First-principles data

TaN (Fm-3m) (in shear on (110) along [1-10], other stresses relaxed) was studied in r²SCAN (remark: in r2SCAN the structure is unstable, or nearly so, even before it's strained), where its true shear stress (at 1.4% shear strain) equals 4.34 GPa, its true shear stress (at 3.5% shear strain) equals 10.3 GPa, its true shear stress (at 7% shear strain) equals 17.5 GPa, its true shear stress (at 10.5% shear strain) equals 21.6 GPa, its true shear stress (at 12.2% shear strain) equals 22.9 GPa and its true shear stress (at 13% shear strain) equals 23.0 GPa.

Within r²SCAN, a freestanding NW (wire axis ∥ [100], D = 0.83 nm) of IrAl (Pm-3m) (12 atoms per repeat, as Al6Ir6) is found to have a density of states at the Fermi level of 0.383 states/(eV atom).

L12 Pt3Ag was studied in PBEsol (remark: not checked against measurements), where its product ρλ of resistivity and mean free path (constant mean free path) equals 6.75 ×10⁻¹⁶ Ω m².

Zr2Be17 (R-3m) (r2SCAN structure) was studied in HSE06, where its ballistic conductance per area (across the (0001) plane) equals 0.413 ×10¹⁵ S/m², its ballistic conductance per area (across the (10-10) plane) equals 0.405 ×10¹⁵ S/m², its ballistic conductance per area (across the (11-20) plane) equals 0.394 ×10¹⁵ S/m² and its ballistic conductance per area (across the (10-11) plane) equals 0.407 ×10¹⁵ S/m².